Ag5ScAs [P4/mmm, No. 123], +2% isotropic strain within the (001) plane | DFT (PBEsol) | density of states within about 0.2 eV of the Fermi energy: 0.491 states/eV per atom | strain energy Es: 2.997 meV per atom | average in-plane stress (tensile positive): 1.219 GPa
YNiPb2 [Cmcm] | SG4 | theoretical Eg: 0.00 eV